Simulation summary

According to rSCAN, Pb2Se3S (R-3m) (remark: doubtful: it includes the strain energy of another functional's geometry) has an enthalpy of formation of -0.1 eV/atom.
According to PET-OMat-S+D3(BJ) (machine-learned potential), TiSHI (R3m) has an enthalpy of formation of -0.9 eV/atom.
According to PET-MAD-S 1.6 (machine-learned potential), Pb2HgSnTe4 (R3m) has an enthalpy of formation of -0.3 eV/atom.
At the DFT (r2SCAN) level, In₂GaAl₃P₆ (#21) shows an enthalpy of formation of -0.6 eV/atom.
According to RPA@r²SCAN, ZrSiP₂ (#6) (remark: doubtful: it includes the strain energy of another functional's geometry) has an enthalpy of formation of -0.8 eV/atom.
At the DFT (PBEsol) level, ZrV3C4 (Pm-3m) shows an enthalpy of formation of -0.4 eV/atom.
According to revTPSS, MoCuNi2 (Pmm2) has an enthalpy of formation of 0.1 eV/atom.
According to DFT (PBEsol), Be2Zn2TeSe3 (C2) has an enthalpy of formation of -0.6 eV/atom.